| Crystal | Space group | System | Method | Remark | Result |
|---|---|---|---|---|---|
| Nb1 Pt1 Si1 | P6_3mc, #186 | - | optB88-vdW | - | calculated bandgap energy 0.0 eV |
| InAl3AsP3 | Amm2 | - | PBEsol+SOC | without LO-TO splitting | highest Γ-point phonon frequency 414 cm^-1 |
| K2 Pd1 Se2 | Cmc2_1, #36 | - | DFT-PBEsol | - | G_VRH 11.49 GPa; E_VRH 30.56 GPa; Poisson's ratio (Hill) 0.330; isotropic aggregate VP 3.293 km/s; aggregate shear-wave velocity VS 1.659 km/s |
| CsKBrI | R3m | - | DFT-HSE06 | - | calculated Eg (direct) 4.782 eV |
| Mo3 Nb1 | Immm, #71 | - | r2SCAN-L | - | DOS within ~0.4 eV of EF 0.558 states/eV per atom |
| Be4 S1 Se3 | I4mm, #107 | - | DFT-r2SCAN | - | reciprocal of the direction-averaged inverse hole effective mass 0.504 m0 |
| Ir2 Ni1 | P-3m1, #164 | +2% uniaxial strain along [11-20] | DFT-r2SCAN | - | strain averaged over the two transverse directions -0.522 % |
| F2 Fe2 O1 Pb2 S2 | I4/mmm, #139 | -3% biaxial strain in the (001) plane | DFT-PBEsol | - | DOS within ~0.2 eV of EF 0.580 states/eV per atom; spin polarisation near the Fermi level -25.95 %; highest spin magnetic moment among all atomic sites 2.650 μ_B; strain energy Es 15.26 meV atom⁻¹; mean in-plane stress σ∥ (positive = tensile) -4.894 GPa |